Computed values

Task: estimate the PET-OMat-S+D3(BJ) (machine-learned potential) result for triclinic V$_{2}$SeS$_{3}$N$_{6}$Cl$_{4}$ [P1].
Answer: volume 18.5 Å3/atom

Q: What does GGA-PBEsol give for orthorhombic Pd$_{2}$Ni [Immm]?
A: The volume is 13.3 Å3/atom.